* reaction chd* → cyclo[CH2CHCHCHCHCH]* + H* on Rh(111) precovered with 1.9 (EtCp) per nm², 1.57 nm² cell, chd: 1,3-cyclohexadiene: harmonic transition-state theory on r2SCAN+rVV10//rev-vdW-DF2 (remark: the same calculation in rev-vdW-DF2 missed its lab check on clean surfaces' barriers; the slab's lower magnetic state isn't used; may be too fast, as any rise to the separated fragments isn't counted) log10 of the forward rate constant in s⁻¹ (200 °C) 11.0, log10 of the forward rate constant in s⁻¹ (300 °C) 11.4, log10 of the forward rate constant in s⁻¹ (400 °C) 11.7
* C2H5* → CH3CH* + H* on Al/Cu-terminated η2-CuAl(001) (axes b < c < a): harmonic transition-state theory on optB88-vdW//rev-vdW-DF2 (remark: the same calculation in rev-vdW-DF2 missed its lab check on barriers) log10 of the forward rate constant in s⁻¹ (200 °C) -4.5, log10 of the forward rate constant in s⁻¹ (300 °C) -1.5, log10 of the forward rate constant in s⁻¹ (400 °C) 0.6, log10 of the backward rate constant in s⁻¹ (300 °C, per site at unit coverages) 1.8
* reaction Ru(cymene)(chd)* + O* → Ru(cymene)* + cyclo[CH(O)CH2CH2CHCHCH]* on Ru(10-15), chd: 1,3-cyclohexadiene, cymene: p-cymene: harmonic transition-state theory on RPBE//rev-vdW-DF2 (remark: an adsorbate's ring lies on the surface, and has nearly left its metal; the barrier may be far too high, as the path may not begin at the reactant's lowest pose; only an estimate, as no saddle converged) log10 of the forward rate constant in s⁻¹ (200 °C, per site at unit coverages) -0.8, log10 of the forward rate constant in s⁻¹ (300 °C, per site at unit coverages) 1.7, log10 of the forward rate constant in s⁻¹ (400 °C, per site at unit coverages) 3.5, log10 of the backward rate constant in s⁻¹ (300 °C, per site at unit coverages) 8.2
* decomposition of surface-bound CH3CH2OH to surface-bound CH2CH2OH and H on Mo(110) with 10.7 coadsorbed CO per nm², 1.12 nm² cell: harmonic transition-state theory on RPBE//rev-vdW-DF2 (remark: the barrier may be too high, as the path starts above the reactants' lowest state; the reactant is unbound in this method, so this means little) log10 of the forward rate constant in s⁻¹ (200 °C) -5.9, log10 of the forward rate constant in s⁻¹ (300 °C) -2.7, log10 of the forward rate constant in s⁻¹ (400 °C) -0.5
* surface reaction SiCl4* → SiCl3* + Cl* on silicon-terminated NiSi2(111) precovered with 1.7 PF3/nm², 1.15 nm² cell: harmonic transition-state theory on optB88-vdW//rev-vdW-DF2 (remark: the same calculation in rev-vdW-DF2 missed its lab check on clean surfaces' barriers; only an estimate, as no saddle converged; may be too fast, as any rise to the separated fragments isn't counted) log10 of the forward rate constant in s⁻¹ (200 °C) 7.5, log10 of the forward rate constant in s⁻¹ (300 °C) 8.3, log10 of the forward rate constant in s⁻¹ (400 °C) 8.9
* elementary step CH2CH(CH)O* + O* → CHCH(CH)O* + OH* on Ir(100): harmonic transition-state theory on r2SCAN+rVV10//rev-vdW-DF2 (remark: the same calculation in rev-vdW-DF2 missed its lab check on barriers) log10 of the forward rate constant in s⁻¹ (200 °C, per site at unit coverages) 1.7, log10 of the forward rate constant in s⁻¹ (300 °C, per site at unit coverages) 3.7, log10 of the forward rate constant in s⁻¹ (400 °C, per site at unit coverages) 5.1, log10 of the backward rate constant in s⁻¹ (300 °C, per site at unit coverages) 2.6
* SiH2I2(ads) → SiHI2(ads) + H(ads) on TiSi2(111) (C54 phase, Si termination, I precoverage 5.9 nm⁻²), 1.36 nm² cell: harmonic transition-state theory on RPBE//rev-vdW-DF2 (remark: the layer has a lower arrangement that the search missed; the surface itself rearranges; only an estimate, as no saddle converged; the reactant is unbound in this method, so this means little) log10 of the forward rate constant in s⁻¹ (200 °C) -7.2, log10 of the forward rate constant in s⁻¹ (300 °C) -3.9, log10 of the forward rate constant in s⁻¹ (400 °C) -1.5
* the reaction Si3H8* → SiH3SiH2SiH2* + H* on Si-terminated tetragonal MoSi2(112) precovered with 6.5 Br per nm², 1.24 nm² cell: harmonic transition-state theory on optB88-vdW//rev-vdW-DF2 (remark: the same calculation in rev-vdW-DF2 missed its lab check on clean surfaces' barriers; the surface itself rearranges; the layer has a lower arrangement that the search missed; the layer rearranges into a higher form than its reference, and a lower one may exist) log10 of the forward rate constant in s⁻¹ (200 °C) -0.2, log10 of the forward rate constant in s⁻¹ (300 °C) 1.8, log10 of the forward rate constant in s⁻¹ (400 °C) 3.2